{"formula": "2-fold supercell of the (10-11) ruthenium grain boundary with carbon occupying interstice 3", "xc": "r2SCAN (on a learned potential's structure, coarse mesh)", "grain boundary segregation energy per defect [eV]": -0.22, "grain boundary energy per unit area [J/m^2]": 0.46}